Calculated properties

AgCuPdSn (R3m) was studied in r2SCAN+rVV10, where its density of states within about 0.2 eV of the Fermi energy equals 0.310 states/eV per atom.
Ni4GeSi (P-6m2) (external pressure of 5 GPa) was studied in DFT (PBE), where its cell volume per atom equals 11.3 Å³ per atom.